Computed values

Formula, Space group, System, Method, Result
4H-SiC, -, "S–Si complex (S_C–Si_C), 4H polytype, charge 0, C1 symmetry, atom: the defect's Si, with 4 Si as neighbours", DFT (r2SCAN), "ω_E (stiffest axis, all other atoms clamped) 541 1/cm; middle principal Einstein frequency of the atom with the rest of the lattice held fixed 523 1/cm; single-atom vibrational frequency in the softest direction with all other atoms frozen 500 1/cm"
monoclinic ZrO2, P21/c, "Cl on O's site next to Sr on Zr's site, charge +3, at a 3-fold site of O, C1 symmetry, atom: the defect's Cl, with 4 O, 3 Zr and 1 Sr as neighbours", DFT (r2SCAN), "ω_E (stiffest axis, all other atoms clamped) 464 1/cm; middle principal Einstein frequency of the atom with the rest of the lattice held fixed 388 1/cm; single-atom vibrational frequency in the softest direction with all other atoms frozen 357 1/cm; Einstein frequency along the stiffest axis (all other atoms fixed, 72-site supercell, single k-point) 477 1/cm"
hexagonal La2O3, P-3m1, "N on O's site next to N on O's site, charge +4, at a 4-fold site of O, Ci but nearly C2h symmetry, atom: the other of the defect's two N, with 1 N and 4 La as neighbours", DFT (r2SCAN), "ω_E (stiffest axis, all other atoms clamped) 1594 1/cm; middle principal Einstein frequency of the atom with the rest of the lattice held fixed 361 1/cm; single-atom vibrational frequency in the softest direction with all other atoms frozen 143 1/cm"
wurtzite GaN, "P6₃mc, hexagonal", "S–vacancy complex (S_N–V_N), charge +1, C1 symmetry, atom: the defect's S, with 4 Ga as neighbours", DFT (r2SCAN), "ω_E (stiffest axis, all other atoms clamped) 378 1/cm; middle principal Einstein frequency of the atom with the rest of the lattice held fixed 362 1/cm; single-atom vibrational frequency in the softest direction with all other atoms frozen 339 1/cm"